TiCp(NMe2)3 adsorbed on hydroxylated α-Al2O3(0001), with 15.3 bridging OH per nm², molecularly adsorbed at 0.73 per nm²; r2SCAN+rVV10 (remark: not checked against measurements); adsorbate binding energy E_b (more negative = stronger binding): -1.03 eV
BuSH adsorbed on dried amorphous SiO2, with strained, exposed Si and 1.4 free OH per nm², molecularly adsorbed at 0.69 per nm²; r2SCAN+rVV10 (remark: this method missed its lab check; one small patch, and a learned potential made the glass; the surface is metastable, as it has a lower form); adsorbate binding energy E_b (more negative = stronger binding): -1.19 eV
CoCp(CO)2 adsorbed on bare Si(100), with buckled dimers (p(2×2)), coverage 0.85 per nm², intact; RPBE-D3//r2SCAN+rVV10 (remark: the same calculation in r2SCAN+rVV10 missed its lab check; partly dissociated, with a bond stretched by over 18%); adsorbate binding energy E_b (more negative = stronger binding): -1.68 eV
MoF₆ adsorbed on the Mo(110) surface precovered with 10.7 × 10^14 H atoms/cm², surface cell area 1.12 nm²; RPBE//rev-vdW-DF2 (remark: the same calculation in rev-vdW-DF2 missed its lab check on clean surfaces; a bond is so stretched that an adsorbate may be little more than its pieces; an adsorbed state may be short-lived; a ligand has nearly left the adsorbed molecule); adsorption energy ΔE_ads (exothermic negative): -0.66 eV
ZrCl₄ on amorphous HfO₂ with fluorine at 6.7 per nm², molecularly adsorbed at 0.84 per nm²; ωB97M-V//r2SCAN+rVV10 (remark: not checked against measurements; one small patch, and a learned potential made the glass; the surface is metastable, as it has a lower form; a bond of the surface opens); adsorbate binding energy E_b (more negative = stronger binding): -2.38 eV
SiMe3Cl adsorbed on amorphous Si3N4 with 4.3 NH2 and 4.3 NH per nm², molecularly adsorbed at 0.86 per nm²; rev-vdW-DF2//r2SCAN+rVV10 (remark: not checked against measurements; one small patch, and a learned potential made the glass; the surface is metastable, as it has a lower form); adsorbate binding energy E_b (more negative = stronger binding): -0.48 eV